Relaxed structures from a DFT study of Rh on Ti's site in SrTiO3 (I4/mcm)

They can include metastable forms, forms that only their symmetry keeps from distorting, and reference structures, such as a clean host or a free molecule. Many lattices were held, and may come from another functional. Learned potentials proposed many of the starting structures, and made any amorphous part.

A supercell with the defect (78 O, 1 Rh, 26 Sr and 25 Ti atoms, charge -1), relaxed in r2SCAN:
130
Lattice="11.0356 -5.5178 0 8.2767 8.2767 3.913 -2.7588 2.759 11.7386" pbc="T T T"
Sr 11.045 -2.766 1.95
Sr 2.757 -0.001 1.941
Sr 5.522 2.76 1.948
O 8.263 -2.742 1.968
O 5.494 -0.026 1.966
Sr 8.283 -0.004 1.953
O 11.016 -0.024 1.962
O 2.763 2.781 1.969
O 9.561 -4.226 3.923
Ti 8.285 -2.759 3.921
O 4.205 -1.468 3.941
O 9.727 -1.471 3.931
O 6.959 -1.308 3.932
O 12.484 -1.308 3.924
Ti 5.527 0.007 3.909
Ti 11.038 0.011 3.906
O 4.043 1.29 3.909
O 9.558 1.279 3.915
O 15.072 1.285 3.914
O 6.805 1.446 3.903
O 1.296 1.457 3.92
O 12.317 1.454 3.898
Ti 2.768 2.768 3.902
Ti 8.282 2.77 3.899
Ti 13.796 2.774 3.901
O 4.213 4.05 3.944
O 9.733 4.034 3.942
O 15.237 4.054 3.934
O 6.968 4.198 3.934
O 12.485 4.207 3.929
Ti 5.524 5.54 3.904
Ti 11.022 5.535 3.898
O 9.601 6.776 3.91
O 6.778 6.941 3.907
Rh 8.272 8.272 3.916
O 8.256 -2.777 5.873
Sr 11.036 -2.757 5.865
Sr 2.766 0.006 5.86
O 5.505 0.02 5.874
Sr 8.279 -0.003 5.869
O 11.037 0.011 5.869
Sr 13.797 0.006 5.86
O 2.744 2.744 5.881
O 8.257 2.732 5.879
O 13.782 2.732 5.873
Sr 5.525 2.764 5.861
Sr 11.042 2.762 5.862
Sr 16.561 2.769 5.862
O 5.507 5.518 5.887
Sr 8.28 5.531 5.853
O 11.042 5.515 5.884
Sr 13.803 5.523 5.861
O 8.267 8.257 5.918
Ti 8.275 -2.763 7.848
O 6.803 -1.456 7.811
O 9.573 -1.3 7.8
Ti 5.525 0 7.826
Ti 11.039 -0.007 7.821
O 12.488 1.293 7.833
O 4.202 1.456 7.836
O 9.723 1.451 7.84
O 15.246 1.451 7.842
Ti 2.77 2.764 7.814
Ti 8.285 2.763 7.814
Ti 13.795 2.76 7.818
O 12.328 4.045 7.83
O 1.286 4.051 7.828
O 6.806 4.051 7.829
O 4.045 4.211 7.83
O 9.565 4.209 7.816
O 15.085 4.207 7.813
Ti 5.527 5.525 7.813
Ti 11.046 5.524 7.811
Ti 8.286 8.282 7.801
O 1.447 1.297 7.852
O 6.965 1.296 7.855
O 6.964 6.805 7.861
O 9.73 6.96 7.851
O 8.276 -2.749 9.739
Sr 2.764 0.003 9.778
O 5.489 -0.013 9.781
Sr 8.286 -0.017 9.786
O 11.031 -0.01 9.777
Sr -0.008 2.753 9.783
O 2.751 2.77 9.793
Sr 5.525 2.756 9.777
O 8.274 2.772 9.79
Sr 11.041 2.751 9.777
O 13.786 2.761 9.784
Sr 2.76 5.516 9.777
O 5.496 5.492 9.796
Sr 8.288 5.519 9.772
O 11.025 5.483 9.792
Sr 13.804 5.513 9.781
Sr 5.522 8.282 9.781
O 8.279 8.278 9.787
O 6.943 -1.269 11.747
Ti 5.543 -0.009 11.74
Ti 11.028 -0.028 11.731
O 4.054 1.297 11.739
O 9.571 1.31 11.738
O 1.305 1.448 11.733
O 6.804 1.472 11.728
O 12.325 1.456 11.724
Ti 13.79 2.745 11.733
Ti 2.771 2.751 11.731
Ti 8.286 2.753 11.73
O 15.236 4.052 11.745
Ti 5.529 5.514 11.724
Ti 11.042 5.518 11.724
O 4.051 6.813 11.742
O 9.573 6.811 11.731
O 6.807 6.974 11.735
O 12.327 6.972 11.729
Ti 8.285 8.28 11.721
O 6.971 9.724 11.735
O 9.764 -1.432 11.753
O 4.217 4.051 11.772
O 9.725 4.061 11.767
O 1.466 4.22 11.755
O 6.973 4.224 11.754
O 12.487 4.213 11.759
O 13.775 2.725 13.698
Sr 11.039 2.759 13.683
O 5.515 5.53 13.707
Sr 8.285 5.526 13.682
O 11.036 5.529 13.702
Sr 13.805 5.521 13.695
O 8.272 8.241 13.695
Sr 5.515 8.289 13.689
